Simulation summary

We ran HSE06 on Ga7P2As4Sb in R3m and found that its computed smallest direct gap is 0.589 eV.